rVV10 run on monoclinic Mo2SeTe3 [Pm], +3% uniaxial strain along [100], other dimensions held finished: lowest optical phonon at the zone centre (negative if imaginary) = 89.39 cm⁻¹
GFN1-xTB (tight binding) run on 1T-PtS2, +3% biaxial strain in the (10-10) plane, other dimensions held finished: lowest optical phonon at the zone centre (negative if imaginary) = 194.2 cm⁻¹
HSE06+D3 run on 1T-SnSe2 [P-3m1] finished: lowest optical phonon at the zone centre (negative if imaginary) = 118.2 cm⁻¹
PBEsol run on tetragonal CuRuBaGe2 [I-4m2] finished: lowest optical phonon at the zone centre (negative if imaginary) = 92.86 cm⁻¹, resistivity from phonons at 300 K (in the basal plane) = 34.10 μΩ cm, resistivity from phonons at 300 K (along c) = 101.9 μΩ cm, electron-phonon coupling constant λ = 0.411, electrons' mean free path at 300 K = 4.164 nm
LDA run on Ba3MgO [Pm-3m] finished: lowest optical phonon at the zone centre (negative if imaginary) = 42.44 cm⁻¹
PBEsol run on trigonal AlB2P3 [P3m1], +0.75% uniaxial strain along [0001] finished: lowest optical phonon at the zone centre (negative if imaginary) = 111.6 cm⁻¹
PBEsol run on tetragonal B2PAs [P-4m2], at 8 GPa finished: lowest optical phonon at the zone centre (negative if imaginary) = 243.1 cm⁻¹, mean lattice thermal conductivity at 300 K = 501.6 W/(m K), lattice thermal conductivity across the c axis at 300 K = 542.1 W/(m K), lattice thermal conductivity along the c axis at 300 K = 420.6 W/(m K), mean lattice thermal conductivity at 300 K with a single isotope of each element = 550.8 W/(m K)
HSE06 run on orthorhombic Si4GeSn3 [Pmm2], at 0.5 GPa finished: lowest optical phonon at the zone centre (negative if imaginary) = 69.27 cm⁻¹
HISS run on Co2CuAl [I4/mmm] (remark: doubtful: the cell isn't fully relaxed) finished: lowest optical phonon at the zone centre (negative if imaginary) = -439.0 cm⁻¹
PBEsol run on LaAu4Sn [P6/mmm] finished: lowest optical phonon at the zone centre (negative if imaginary) = 25.38 cm⁻¹
r2SCAN run on Sn3InN [Pm-3m] finished: lowest optical phonon at the zone centre (negative if imaginary) = -218.3 cm⁻¹
HSE12 run on hexagonal CuLaTe [P-6m2] finished: lowest optical phonon at the zone centre (negative if imaginary) = -62.85 cm⁻¹
HSE06 run on cubic CuWTa2 [Fm-3m] finished: lowest optical phonon at the zone centre (negative if imaginary) = 132.0 cm⁻¹
PET-MAD-S 1.6 (machine-learned potential) run on tetragonal CuIr2Ta [I4/mmm], -1.6% biaxial strain in the (001) plane finished: lowest optical phonon at the zone centre (negative if imaginary) = 125.9 cm⁻¹
HSE06 run on Hf2ZrAl3 [Cmmm] finished: lowest optical phonon at the zone centre (negative if imaginary) = 127.9 cm⁻¹
MACE-MPA-0 (machine-learned potential) run on monoclinic Hf2Mg2AsP3 [Pm] finished: lowest optical phonon at the zone centre (negative if imaginary) = 60.55 cm⁻¹